First-principles data

a-SiO2 with 4.1 F atoms/nm², etch step (*O)3SiF + HCl(g) → (*O)2SiClF + *OH (HCl breaking the Si-O back bond), 1.45 nm² slab cell, reaction at the Si with starting bonds of 1.56 Å to F and 1.61, 1.62 and 1.64 Å to O, of which the 1.64 Å one is cleaved / r²SCAN+rVV10 (remark: one patch of a glass that a learned potential made; one site of one small amorphous model; the surface is metastable, as it has a lower form) / length of the new Si-Cl bond in the product 2.00 Å / length of the new O-H bond in the product 0.96 Å
reaction (EtCp)* → cyclo[C(CHCH3)CHCHCHCH]* + H* on Co/Si-terminated CoSi2(110) / rev-vdW-DF2 (remark: not checked against measurements) / reaction energy (each species adsorbed separately) -0.24 eV
hydroxylated α-Al2O3(0001), with 15.3 bridging OH per nm², C atom (in C4H13AlN; bonded to 2 H, N and C) of the adsorbed product of the step O-H* + AlH3(NEtMe2) → O-AlH2(NEtMe2)* + H2, coverage 0.73 per nm² / r²SCAN ΔSCF on r²SCAN+rVV10 geometries (remark: not checked against measurements; the product may have lower forms) / core-level C 1s binding-energy shift (relative to C bonded to 2 H, N and C in gaseous AlH3(NEtMe2)) -1.84 eV / initial-state part of the C 1s shift (relative to C bonded to 2 H, N and C in gaseous AlH3(NEtMe2)) -0.96 eV / final-state (screening) part of the C 1s shift (relative to C bonded to 2 H, N and C in gaseous AlH3(NEtMe2)) -0.88 eV
amorphous ternary oxide containing indium and zinc in a mole ratio of 5 to 1, Zn atom (neighbours O at 1.93, 2.02 and 2.08 Å; H at 1.73 Å; nearest metal In at 3.09 Å; 1.73 Å from the defect) at an O vacancy holding one H (charge +1; as H on metal; the missing O was bonded to 2 In and 2 Zn; nearest metals Zn at 1.9 Å, In at 2.2 Å, In at 2.3 Å, Zn at 2.7 Å and In at 3.8 Å) / DFT-r2SCAN (remark: such values missed their lab check; a learned potential made the glass) / quadrupole coupling C_Q of ⁶⁷Zn -12.8 MHz / field-gradient asymmetry η 0.13
zincite (zinc oxide), magnesium-silicon pair (MgZn–SiZn), charge +2, Cs symmetry, local vibrational mode: the 4th highest of 9 found about its light atoms, mostly of atoms other than the defect's Si and Mg / DFT-r2SCAN (remark: its lab check passed, but had no case like this; further local modes may be missing) / harmonic wavenumber 772 cm-1
IGZO (P2/m), lithium-lithium pair (LiZn–LiZn), ordered cations, spin moment of 1 μB in the -1 charge state and 0 μB in the -2 charge state / HISS (remark: the pair isn't bound at some charges; the carrier changes its orbital on the way; from an extrapolated curve; such barriers missed their lab check, and real ones can be far lower) / classical capture barrier from the configuration-coordinate curves (hole capture at charge -2) 0.00 eV
monolayer CuInP2Se6 with a CuInP2S6-type structure, -2% in-plane biaxial strain, relaxation started from the polar phase, upward polarization / DFT-PBEsol (remark: not checked against measurements; another form is lower than the polar one) / lattice constant 6.239 Å / thickness between its outer atomic planes 3.51 Å / out-of-plane 2D polarization (positive upward) 2.85 pC/m / electrostatic potential step (vacuum above minus below) 0.322 V / mean in-plane 2D stress (positive if tensile) -1.98 N/m
adsorbate-free Ru(0001), band of the antisymmetric N-C stretch of CH3 bonded to N (mixed with the rock of CH3 bonded to N; the 2nd highest in wavenumber of 3 such; one mode per cell) at the reacting site after the step Ti(NMe2)4 → Ti(NMe2)3* + NMe2*, 1.0 nm² surface cell / r²SCAN+rVV10 (remark: the product may have lower forms) / mean length of the stretching bonds 1.464 Å / Cartesian force constant between the bond's two atoms (along the bond) 17.9 eV/Å² / share of the named motion in the band 54 %